Al5CuZr (P4/mmm) by PBEsol+SOC → computed E_gap 0.00 eV
HfBaSb2O8 (P-3m1) by HSE06 → computed E_gap 4.32 eV